Computed values

Within r2SCAN+rVV10 shifted to the HSE06 gap, K6Br2Cl3F [C2/m] is found to have a refractive index in the long-wavelength limit of 1.55, an ε_inf of 2.42, a refractive index at 589 nm of 1.57, a Δn (long-wavelength limit) of 0.004, a birefringence value (Δn) at λ = 589 nm of 0.005 and a reciprocal dispersive power of 47. fluorite plutonium(IV) oxide was studied in DFT (r2SCAN), where its spacing between the uppermost valence band and the next one of like spin equals 0.04 eV.